Computed values

| Formula | Case | Theory | Remark | W 4f7/2 core-electron binding energy (CEBE) from E_F on a scale anchored to one measured line [eV] | E_B(W 4f7/2) − E_B(substrate W 4f7/2) [eV] | Initial-state W 4f7/2 chemical shift referenced to the substrate signal [eV] | Relaxation contribution to the W 4f7/2 chemical shift with respect to the substrate peak [eV] |
|---|---|---|---|---|---|---|---|
| bare W(110) | surface W atom (bonded to 10 W, and to S of the adsorbate; level with the adsorbate-free surface's top heavy atom; one of 2 alike) beside reacted HexSH (split into C6H13S (on W) and H (on W)), coverage 0.88 per nm² | r2SCAN ΔSCF on r2SCAN+rVV10 geometries | its lab check passed, but had no case like this; other products may be lower | 31.16 | -0.23 | -0.08 | -0.15 |